Calculated properties

## bare NiSi(010), in the setting Pnma, whose b is the shortest axis, surface Ni atom (bonded to 6 Si, and to Co of the adsorbate; 1.4 Å below the adsorbate-free surface's top heavy atom) beside intact adsorbed CoCp(CO)2, coverage 0.89 per nm²
RPBE ΔSCF on r2SCAN+rVV10 geometries results
remark: its lab check passed, but had no case like this; the thin slab distorts; the surface is metastable, as it has a lower form; partly dissociated, with a bond stretched by over 18%
core-level Ni 2p3/2 binding-energy shift (relative to the substrate's own line): -0.31 eV